Ag7MnV7SiF48 (space group C2/m); r²SCAN; atomic volume 14.5 A^3/atom
Nb10S16F3 (space group P3m1, no. 156); r²SCAN+rVV10; atomic volume 18.3 A^3/atom
TiSc4N4 (space group I4/m, no. 87); r²SCAN; atomic volume 12.3 A^3/atom
Cd2Ca2SrAs2Se2 (space group R-3m, no. 166); r²SCAN; atomic volume 26.1 A^3/atom
TiHfSe3S (space group Pm, no. 6); HSE06; atomic volume 25.8 A^3/atom
K2Li2Zn3S5 (space group I-4); r²SCAN; atomic volume 21.9 A^3/atom
In5PdPa (space group P4/mmm, no. 123); r²SCAN; atomic volume 23.5 A^3/atom
BeZn3Te4 (space group Pmn2_1, no. 31); r²SCAN+rVV10; atomic volume 26.6 A^3/atom
B33 CuZr; r²SCAN; atomic volume 17.4 A^3/atom
Ba8B12S7 (space group P4/mmm); r²SCAN+rVV10; atomic volume 20.6 A^3/atom
Bi3GeVMoO12 (space group Fdd2, no. 43); r²SCAN; atomic volume 14.9 A^3/atom
Hf4SbO18As3 (space group Cm, no. 8); r²SCAN; atomic volume 14.4 A^3/atom
BeLi2B4C4 (space group P2_1/m, no. 11); r²SCAN+rVV10; atomic volume 7.6 A^3/atom
Al13Mg16 (space group I-43m, no. 217); r²SCAN; atomic volume 19.6 A^3/atom
SnB4O7 (space group Pmn21); r²SCAN; atomic volume 8.5 A^3/atom
ScYO3 (space group Pnma, no. 62); HSE06; atomic volume 12.2 A^3/atom
BiAu2Th5 (space group I4/mcm, no. 140); r²SCAN+rVV10; atomic volume 28.7 A^3/atom
Ir2Rh2Si3Sb (space group P2_1/c, no. 14); r²SCAN; atomic volume 15.1 A^3/atom
Ir3Pt3TlRb2B7N7Te12 (space group P3, no. 143); r²SCAN+rVV10; atomic volume 22.9 A^3/atom
Os3Nd2CaSi9 (space group I4mm, no. 107); r²SCAN; atomic volume 17.8 A^3/atom
WLiAsO6 (space group P4_2nm, no. 102); r²SCAN; atomic volume 10.0 A^3/atom
Ga5CoO9 (space group P-3, no. 147); r²SCAN; atomic volume 9.5 A^3/atom
Os2Ca (space group P6_3/mmc, no. 194); r²SCAN; atomic volume 17.6 A^3/atom
YWB4 (space group Pbam); HSEsol; atomic volume 10.3 A^3/atom